We ran r²SCAN+rVV10 on Bi(OtBu)3 adsorbed on hydroxylated α-Al2O3(0001), with 15.3 bridging OH per nm² (associative (non-dissociative) adsorption at 0.73 nm⁻²) and found that its substrate deformation energy E<sub>def</sub>,sub is 0.37 eV, its energy cost of distorting the adsorbate from its free geometry to its adsorbed geometry is 0.28 eV, its interaction energy of the deformed adsorbate and surface is -2.36 eV and its dispersion component of the adsorption energy from the nonlocal correlation functional is -0.85 eV.
We ran r²SCAN+rVV10 on AlMe2Cl adsorbed on 4H-SiC(000-1), with one H on each top C atom (associative (non-dissociative) adsorption at 1.02 nm⁻²) and found that its substrate deformation energy E<sub>def</sub>,sub is 0.01 eV, its energy cost of distorting the adsorbate from its free geometry to its adsorbed geometry is 0.01 eV, its interaction energy of the deformed adsorbate and surface is -0.45 eV and its dispersion component of the adsorption energy from the nonlocal correlation functional is -0.31 eV.
When SiH(NMe2)3 adsorbed on α-cristobalite SiO2(101) with 2.4 OSiMe3 and 2.4 OH per nm² (associative (non-dissociative) adsorption at 0.61 nm⁻²) is calculated with r²SCAN+rVV10 (remark: distant slab atoms move, so it may depend on the cell's size; one of several forms of this termination), the substrate deformation energy E<sub>def</sub>,sub is 0.51 eV, the energy cost of distorting the adsorbate from its free geometry to its adsorbed geometry is 0.15 eV, the interaction energy of the deformed adsorbate and surface is -1.41 eV and the dispersion component of the adsorption energy from the nonlocal correlation functional is -0.75 eV.
We ran r²SCAN+rVV10 on adsorbed CH<sub>3</sub>F on a fluorinated monoclinic HfO<sub>2</sub> (-111) surface carrying 18.3 F atoms per nm² (associative (non-dissociative) adsorption at 0.76 nm⁻²) (remark: the surface is metastable, as it has a lower form; a bond of the surface opens) and found that its substrate deformation energy E<sub>def</sub>,sub is 0.33 eV, its energy cost of distorting the adsorbate from its free geometry to its adsorbed geometry is 0.05 eV, its interaction energy of the deformed adsorbate and surface is -1.11 eV, its dispersion component of the adsorption energy from the nonlocal correlation functional is -0.21 eV, its ΔZPE_ads is 0.06 eV and its harmonic wavenumber of the highest-frequency adsorbate mode is 3199 cm⁻¹.
When AlCl3 adsorbed on chlorinated rutile TiO2(110), with 2.6 terminal Cl and 2.6 bridging Cl per nm² (coverage 0.87 per nm², intact) is calculated with r²SCAN+rVV10, the substrate deformation energy E<sub>def</sub>,sub is 0.86 eV, the energy cost of distorting the adsorbate from its free geometry to its adsorbed geometry is 1.06 eV, the interaction energy of the deformed adsorbate and surface is -3.69 eV, the dispersion component of the adsorption energy from the nonlocal correlation functional is -0.49 eV, the ΔZPE_ads is 0.04 eV and the harmonic wavenumber of the highest-frequency adsorbate mode is 668 cm⁻¹.
When XeF<sub>2</sub>/β-Si<sub>3</sub>N<sub>4</sub>(0001) with 6.0 OH and 6.0 NH per nm² (associative (non-dissociative) adsorption at 0.67 nm⁻²) is calculated with r²SCAN+rVV10 (remark: the surface is metastable, as it has a lower form; at best metastable, as a reacted form is lower in r2SCAN+rVV10), the substrate deformation energy E<sub>def</sub>,sub is 0.05 eV, the energy cost of distorting the adsorbate from its free geometry to its adsorbed geometry is 0.02 eV, the interaction energy of the deformed adsorbate and surface is -0.57 eV, the dispersion component of the adsorption energy from the nonlocal correlation functional is -0.20 eV, the ΔZPE_ads is 0.02 eV and the harmonic wavenumber of the highest-frequency adsorbate mode is 550 cm⁻¹.
When atomic H adsorbed on Si(100)-(2×1), with one OH and one H on each dimer, and every OH on the same side of the row (surface coverage 0.85 /nm²) is calculated with r²SCAN+rVV10 (remark: a bond of the surface opens), the substrate deformation energy E<sub>def</sub>,sub is 2.21 eV, the interaction energy of the deformed adsorbate and surface is -3.51 eV, the dispersion component of the adsorption energy from the nonlocal correlation functional is -0.05 eV, the ΔZPE_ads is 0.19 eV and the harmonic wavenumber of the highest-frequency adsorbate mode is 2123 cm⁻¹.
We ran r²SCAN+rVV10 on HfCl<sub>4</sub> on the AlN(0001) surface with 3/4 ML OH and 1/4 ML H<sub>2</sub>O on the top Al atoms (associative (non-dissociative) adsorption at 1.00 nm⁻²) (remark: the slab has an unscreened polarization field; the surface is metastable, as it has a lower form; at best metastable, as a reacted form is lower in r2SCAN+rVV10; a bond of the surface opens) and found that its substrate deformation energy E<sub>def</sub>,sub is 2.22 eV, its energy cost of distorting the adsorbate from its free geometry to its adsorbed geometry is 3.75 eV, its interaction energy of the deformed adsorbate and surface is -8.24 eV, its dispersion component of the adsorption energy from the nonlocal correlation functional is -0.55 eV, its ΔZPE_ads is 0.03 eV and its harmonic wavenumber of the highest-frequency adsorbate mode is 319 cm⁻¹.